{"formula": "Zn2SnGeAs4", "sg": "I-4", "case": "(100) slab, d_slab = 8.6 Å", "xc": "HSEsol", "calculated direct gap Eg,dir [eV]": 0.931}